| Crystal | Space group | Case | Theory | Result |
|---|---|---|---|---|
| BaPb2Te3 | P-3m1 | - | HSE06 hybrid DFT | elastic stiffness coefficient c33 58.46 GPa; elastic stiffness coefficient c44 33.77 GPa; Poisson's ratio νH in the Hill approximation 0.257; longitudinal acoustic velocity (polycrystalline average) 3.105 km/s; S-wave velocity of the polycrystalline material 1.774 km/s; θD from the mean sound velocity 175.4 K |
| SrPt3B | P4mm | - | r2SCAN meta-GGA | elastic stiffness coefficient c33 217.4 GPa; elastic stiffness coefficient c44 41.37 GPa; Poisson's ratio νH in the Hill approximation 0.355; longitudinal acoustic velocity (polycrystalline average) 4.046 km/s; S-wave velocity of the polycrystalline material 1.919 km/s; θD from the mean sound velocity 252.3 K |
| CaYPTe | R3m | lattice parameters set to CaLaPTe values | r2SCAN meta-GGA | elastic stiffness coefficient c33 77.43 GPa; elastic stiffness coefficient c44 30.69 GPa; Poisson's ratio νH in the Hill approximation 0.180; longitudinal acoustic velocity (polycrystalline average) 4.540 km/s; S-wave velocity of the polycrystalline material 2.835 km/s; θD from the mean sound velocity 298.8 K |
| MgSc4Ag2Zn | R-3m | - | DFT (PBEsol) | elastic stiffness coefficient c33 146.3 GPa; elastic stiffness coefficient c44 25.39 GPa; Poisson's ratio νH in the Hill approximation 0.321; longitudinal acoustic velocity (polycrystalline average) 4.839 km/s; S-wave velocity of the polycrystalline material 2.483 km/s; θD from the mean sound velocity 306.6 K |
| Rb2SnH5F | I4mm | - | DFT (PBEsol) | elastic stiffness coefficient c33 22.10 GPa; elastic stiffness coefficient c44 7.44 GPa; Poisson's ratio νH in the Hill approximation 0.302; longitudinal acoustic velocity (polycrystalline average) 2.679 km/s; S-wave velocity of the polycrystalline material 1.428 km/s; θD from the mean sound velocity 185.1 K |
| TaSiSe2 | P63/mmc | - | r2SCAN meta-GGA | elastic stiffness coefficient c33 192.4 GPa; elastic stiffness coefficient c44 17.11 GPa; Poisson's ratio νH in the Hill approximation 0.277; longitudinal acoustic velocity (polycrystalline average) 4.094 km/s; S-wave velocity of the polycrystalline material 2.275 km/s; θD from the mean sound velocity 272.0 K |
| Ga2PAs | R-3m | - | r2SCAN meta-GGA | elastic stiffness coefficient c33 179.7 GPa; elastic stiffness coefficient c44 44.81 GPa; Poisson's ratio νH in the Hill approximation 0.221; Vickers hardness (empirical model) 7.635 GPa; longitudinal acoustic velocity (polycrystalline average) 5.482 km/s; S-wave velocity of the polycrystalline material 3.282 km/s |
| RuRhCo2Al4 | I4/mmm | - | HSE06 hybrid DFT | elastic stiffness coefficient c33 402.0 GPa; elastic stiffness coefficient c44 142.2 GPa; Poisson's ratio νH in the Hill approximation 0.225; longitudinal acoustic velocity (polycrystalline average) 7.386 km/s; S-wave velocity of the polycrystalline material 4.402 km/s; θD from the mean sound velocity 631.0 K |
| RhAgIr6 | P4/mmm | - | HSE12s | elastic stiffness coefficient c33 491.7 GPa; elastic stiffness coefficient c44 181.6 GPa; Poisson's ratio νH in the Hill approximation 0.296; longitudinal acoustic velocity (polycrystalline average) 5.204 km/s; S-wave velocity of the polycrystalline material 2.803 km/s; θD from the mean sound velocity 385.2 K |
| W4C3 | R-3m | lattice parameters set to V4C3 values | DFT (PBEsol) | elastic stiffness coefficient c33 958.9 GPa; elastic stiffness coefficient c44 325.8 GPa; Poisson's ratio νH in the Hill approximation 0.336; longitudinal acoustic velocity (polycrystalline average) 7.284 km/s; S-wave velocity of the polycrystalline material 3.620 km/s; θD from the mean sound velocity 570.5 K |
| RbPbBi | P63mc | - | DFT (PBEsol) | elastic stiffness coefficient c33 25.43 GPa; elastic stiffness coefficient c44 11.52 GPa; Poisson's ratio νH in the Hill approximation 0.281; longitudinal acoustic velocity (polycrystalline average) 2.172 km/s; S-wave velocity of the polycrystalline material 1.198 km/s; θD from the mean sound velocity 115.0 K |
| MgCd4Se5 | I-4 | - | r2SCAN meta-GGA | elastic stiffness coefficient c33 63.45 GPa; elastic stiffness coefficient c44 23.27 GPa; Poisson's ratio νH in the Hill approximation 0.361; longitudinal acoustic velocity (polycrystalline average) 3.777 km/s; S-wave velocity of the polycrystalline material 1.760 km/s; θD from the mean sound velocity 193.6 K |
| Cr2FeN | P6_3/mmc | - | DFT-LDA | elastic stiffness coefficient c33 609.1 GPa; elastic stiffness coefficient c44 113.3 GPa; Poisson's ratio νH in the Hill approximation 0.303; longitudinal acoustic velocity (polycrystalline average) 8.115 km/s; S-wave velocity of the polycrystalline material 4.314 km/s; θD from the mean sound velocity 685.2 K |
| TaWS3Se | P3m1 | - | r2SCAN+D3(BJ) | elastic stiffness coefficient c33 57.04 GPa; elastic stiffness coefficient c44 12.08 GPa; Poisson's ratio νH in the Hill approximation 0.245 |
| Ba2PdS | R-3m | lattice parameters set to Ba2PdSe values | r2SCAN meta-GGA | elastic stiffness coefficient c33 52.22 GPa; elastic stiffness coefficient c44 20.00 GPa; Poisson's ratio νH in the Hill approximation 0.243; longitudinal acoustic velocity (polycrystalline average) 3.321 km/s; S-wave velocity of the polycrystalline material 1.935 km/s; θD from the mean sound velocity 194.2 K |
| Sn3CuNi2 | R-3c | lattice parameters set to Sn3CuAg2 values | r2SCAN meta-GGA | elastic stiffness coefficient c33 60.16 GPa; elastic stiffness coefficient c44 27.87 GPa; Poisson's ratio νH in the Hill approximation 0.172; longitudinal acoustic velocity (polycrystalline average) 2.970 km/s; S-wave velocity of the polycrystalline material 1.870 km/s; θD from the mean sound velocity 219.9 K |